[vdW-DF2] tetragonal LaFe2P2 [I4/mmm, #139], under 6 GPa pressure (remark: without LO-TO splitting): highest-frequency Γ mode without LO–TO splitting = 397 cm^-1
[SevenNet-0 (machine-learned potential)] tetragonal TaRu5Si4 [P4/mmm, #123] (remark: without LO-TO splitting): highest-frequency Γ mode without LO–TO splitting = 354 cm^-1
[DFT-PBEsol] CaIrCu [Imma] (remark: without LO-TO splitting): highest-frequency Γ mode without LO–TO splitting = 243 cm^-1
[DFT (LDA)] Ni6In2N [Fm-3m] (remark: without LO-TO splitting): highest-frequency Γ mode without LO–TO splitting = 593 cm^-1
[DFT-PBEsol] rhombohedral SbGaN2 [R3m, #160] (remark: without LO-TO splitting): highest-frequency Γ mode without LO–TO splitting = 648 cm^-1
[DFT-PBEsol] rhombohedral TlAsF6 (thallium(I) hexafluoroarsenate) [R-3, #148], (11-20) plane strained biaxially by +3%, remaining dimensions unchanged (remark: without LO-TO splitting): highest-frequency Γ mode without LO–TO splitting = 644 cm^-1
[HSE12] A15 Mo3Ir (remark: without LO-TO splitting): highest-frequency Γ mode without LO–TO splitting = 225 cm^-1
[LDA+U] tetragonal K3VO4 (tripotassium orthovanadate) [I-42m, #121] (remark: without LO-TO splitting): highest-frequency Γ mode without LO–TO splitting = 833 cm^-1